PBEsol run on Sc3SiTe2 in C2/m, monoclinic, substitutional Zn on the Si site, site fraction 1/6 finished: substitutional energy = 1.66 eV
PBEsol+DMFT run on K2CoSnO4 in I-4, tetragonal, neutral vacancy on the Sn sublattice, 32-atom supercell finished: largest long-lived d-shell local moment in the paramagnetic state = 3.679 Bohr magnetons, instantaneous d-shell moment (maximum over sites) = 3.718 Bohr magnetons
PET-MAD-S 1.6+D3(BJ) (machine-learned potential) run on InGa3Se4 in P2/m, monoclinic finished: K0 = 31 GPa
r2SCAN run on GaAl4As2Sb3 in I-4m2, tetragonal, substitutional Zn on the Ga site, site fraction 1/5 finished: lattice parameter a = 4.224 Å, c lattice constant = 29.89 Å, average distance from the impurity site to the 4 nearest atoms = 2.509 Å, per-atom volume change ΔV/V0 = -0.147 %
SevenNet-l3i5 (machine-learned potential) run on Sr2Ba3CdPb2Te8 in C2/m finished: highest Γ-point phonon frequency of the simulation cell = 123.3 cm⁻¹
PBE0 run on glaserite-type K3YV2O8 finished: calculated largest energy gap near the Fermi level = 5.688 eV, calculated E_LUMO − E_HOMO = 5.688 eV
PBEsol run on CdI2-type hafnium(IV) telluride finished: electronic DOS in a window of about ±0.4 eV centered on the Fermi energy = 0.257 states/eV per atom
r2SCAN run on barium metavanadate (BaV2O6) in P2_1/c, monoclinic, (010) face, slab thickness = 5.3 Å finished: E_surf = 0.61 J m-2
PBEsol+D3(BJ) run on SbSe2 in R-3m, rhombohedral, isolated sheet, number of layers: 1 (remark: doubtful: it includes the strain energy of another functional's geometry) finished: formation energy = 0.03 eV/atom
PBEsol run on Sc3Rh2Ag in P4/mmm, tetragonal, neutral vacancy on the Ag sublattice, 24-atom cell, μi = μi(pure element) (remark: doubtful) finished: energy of formation = 1.28 eV
HSE06 run on Sr3PtIn3Sn2 in P-62m, hexagonal finished: electronic DOS in a window of about ±0.4 eV centered on the Fermi energy = 0.352 states/eV per atom
HSE06 run on Mg4Ta3TiN8 in R-3m, rhombohedral, substitutional O on the N site (next to 3 Mg, 2 Ta and 1 Ti), site fraction 1/16 (remark: doubtful: the cell isn't fully relaxed) finished: electronic DOS in a window of about ±0.4 eV centered on the Fermi energy = 0.215 states/eV per atom
optPBE-vdW run on Sr2MgBi2 (110) in Cmc2_1, orthorhombic, slab thickness = 9.4 Å finished: VBM depth below vacuum = 3.37 eV
PBEsol run on arsenopyrite-type rhodium diphosphide (100), slab thickness = 10.6 Å finished: electron affinity χ = 5.20 eV
vdW-DF-cx run on HfTiWGe6 in P2, monoclinic finished: electronic DOS in a window of about ±0.4 eV centered on the Fermi energy = 0.323 states/eV per atom
PBEsol run on Mg3AuAg2, (101)-oriented film, parent-cubic {310} orientation, thickness of about 9 Å, with replacement of the outermost silver by lithium finished: E_vac − EF = 3.11 eV
PBEsol+DMFT run on La4Ni3Pt3Mn2Si8 in C2, monoclinic finished: largest long-lived d-shell local moment in the paramagnetic state = 2.869 Bohr magnetons, instantaneous d-shell moment (maximum over sites) = 3.204 Bohr magnetons
LDA+U run on Na2Li2NpO5 in Cm, monoclinic, substitutional Ag on the Na site (site 1 of 2), site fraction 1/8 finished: calculated E_LUMO − E_HOMO = 1.886 eV
SevenNet-0 (machine-learned potential) run on HfTi3P2 in I4mm finished: softest optical mode frequency at q = 0 (negative if unstable) = 113.0 cm⁻¹
PBEsol run on In3GaSe3S, substitutional Cd on the Ga site (next to 1 In, 1 S and 2 Se) in a sheet, site fraction 1/4 finished: calculated largest energy gap near the Fermi level = 1.113 eV, calculated E_LUMO − E_HOMO = 0.094 eV
SG4 run on YRhGa in Pnma, orthorhombic, neutral vacancy on the Rh sublattice, 24-atom cell, μi = μi(pure element) (remark: doubtful: it includes the strain energy of another functional's geometry) finished: energy of formation = 1.93 eV
HSE06 run on Sn8Ge3Si5 in Pm, monoclinic, substitutional As on the Sn site (site 2 of 8), site fraction 1/16 finished: substitutional energy = 0.16 eV
PBEsol run on EuHg in Pm-3m, cubic finished: lattice parameter a = 3.797 Å, ρ = 10.70 g cm⁻³, mean nearest-neighbor separation = 3.288 Å, shortest interatomic contact = 3.288 Å [measured: a = 3.88 Å (CsCl type, 298 K)]
HSE06 run on Cu2Al, (10-10)-oriented film, parent-cubic {211} orientation, thickness of about 11 Å, with replacement of the outermost aluminum by indium finished: calculated VBM–CBM gap = 0.00 eV
HSE06 run on BaMg in Pmma finished: V/N = 42.4 Å³ per atom
PBEsol run on AuGa2Se4 in P-42m finished: electronic DOS in a window of about ±0.4 eV centered on the Fermi energy = 0.431 states/eV per atom
BEEF-vdW run on Hf2CoAl8 in P4/mmm, tetragonal, substitutional Zr on the Hf site, site fraction 1/8 finished: electronic DOS in a window of about ±0.4 eV centered on the Fermi energy = 0.378 states/eV per atom
PBEsol run on Sn3Ge4Si5 in Cm, monoclinic, neutral vacancy on the Ge sublattice (site 3 of 4), 24-atom supercell finished: electronic DOS in a window of about ±0.4 eV centered on the Fermi energy = 0.208 states/eV per atom
HSE06+D3 run on Bi2OS2 in C2/m finished: lattice parameter a = 11.00 Å, unit cell dimension b = 4.110 Å, c lattice constant = 10.59 Å, ρ = 7.063 g cm⁻³, mean nearest-neighbor separation = 2.387 Å, lattice angle β of the conventional cell = 101.8 deg
HSE06 run on dipalladium silicide (Pd2Si) in P-62m, hexagonal finished: electronic DOS in a window of about ±0.4 eV centered on the Fermi energy = 0.179 states/eV per atom
LDA run on Sc4Ag2CuAl (11-20) in R-3m, rhombohedral, slab thickness = 11.8 Å (remark: doubtful: it includes the strain energy of another functional's geometry) finished: E_surf = 1.44 J m-2
r2SCAN run on ZrAu2Ga in Fm-3m finished: V/N = 18.1 Å³ per atom